First-principles data

- OsBeGe [I4mm]: r2SCAN magnetization M 0.00 μB per atom
- LiBaInP2 [P2/m]: PBE magnetization M 0.00 μB per atom
- Pd2IrTe4 [R-3m]: r2SCAN+rVV10 magnetization M 0.00 μB per atom
- tricobalt tellurate [R3]: r2SCAN+U (remark: the magnetic order is undecided) magnetization M 0.00 μB per atom
- Be2CsF5 [P31m]: PBE magnetization M 0.00 μB per atom
- Co2KSeS [I4mm]: r2SCAN (remark: the magnetic order is undecided) magnetization M 0.00 μB per atom
- Li3BN2 [I41/amd]: r2SCANh magnetization M 0.00 μB per atom
- AlBSe3 [Cc]: r2SCAN+rVV10 magnetization M 0.00 μB per atom
- PtFeGe2 [P21/m]: r2SCAN magnetization M 0.00 μB per atom
- RbKBr2 [R-3m]: r2SCAN+rVV10 magnetization M 0.00 μB per atom
- Mn2NiP3O9F3 [P63mc]: r2SCAN+rVV10 magnetization M 0.00 μB per atom
- Pt3Rh4Ru2B [C2/m]: r2SCAN magnetization M 0.00 μB per atom
- Te3O8 [C2]: r2SCAN+rVV10 magnetization M 0.00 μB per atom
- W2P [P4/nmm]: PBE magnetization M 0.00 μB per atom
- LuFe2Co [R-3m]: r2SCAN magnetization M 1.49 μB per atom
- Sb2O2S [Pmmn]: r2SCAN+D4 magnetization M 0.00 μB per atom
- Al2YSi2 [P-3m1]: r2SCAN magnetization M 0.00 μB per atom
- CuBr3 [P-1]: rev-vdW-DF2 magnetization M 0.00 μB per atom
- K2SiAs2 [Ibam]: r2SCAN magnetization M 0.00 μB per atom
- Cu3BaP3 [Pm-3n]: r2SCAN magnetization M 0.00 μB per atom
- cubic potassium hexaiodoplatinate: PBE magnetization M 0.00 μB per atom
- K6Cu2O5 [C2/m]: r2SCAN (remark: the magnetic order is undecided) magnetization M 0.00 μB per atom
- calcium bromide iodide [P3m1]: PBE magnetization M 0.00 μB per atom
- FeCaO2Cl [C2/m]: PBE magnetization M 0.00 μB per atom
- cobalt trifluoride [Ibam]: r2SCAN+U magnetization M 0.00 μB per atom
- NaFe4S4 [P1]: r2SCAN+rVV10 magnetization M 0.00 μB per atom
- Nb3CsS6 [P-62m]: r2SCAN+rVV10 magnetization M 0.07 μB per atom
- lithium hexafluorosilicate [P312]: HSE06 magnetization M 0.00 μB per atom
- Y2MnSi2 [C2/m]: r2SCAN magnetization M 0.00 μB per atom
- RbAgMn3Se4 [Cmm2]: r2SCAN+rVV10 magnetization M 0.00 μB per atom
- Ca7Fe2O10 [P-1]: r2SCAN+U magnetization M 0.00 μB per atom
- Y2MnO4 [I4/mmm]: r2SCAN+U magnetization M 0.00 μB per atom